Computed values

Formula & Space group & System & Theory & Remark & Result \\
\hline
4H-SiC & - & complex formed by an aluminum-for-silicon substitution and a boron-for-carbon substitution, 4H polytype, charge +1, spin 1/2, on the hexagonal site of Si and the quasi-cubic site of C, about Cs symmetry, nucleus: Si with 3 C at 1.86 to 1.90 Å and 1 B at 1.96 Å, 1.96 Å from the atom with the most spin, mean of 2 alike & HSE06 & this charge is never the stable one; probably depends on the cell's size & local spin population from Voronoi analysis 0.031 electrons; atomic s spin population ρ_s (PAW sphere) -0.001 electrons; local p-channel spin population (PAW-sphere projection) 0.019 electrons; atomic d spin population ρ_d (PAW sphere) 0.009 electrons \\
HfO2 & #29 & complex formed by a nitrogen-for-oxygen substitution and a strontium-for-hafnium substitution, charge 0, spin 1/2, on the O site with 3 Hf at a mean 2.10 Å, about C1 symmetry, nucleus: Hf with 6 O at 1.99 to 2.25 Å and 1 N at 2.16 Å, 2.16 Å from the atom with the most spin & PBEsol on HSE06 geometries & the electron may be partly the host's own & local spin population from Voronoi analysis -0.007 electrons \\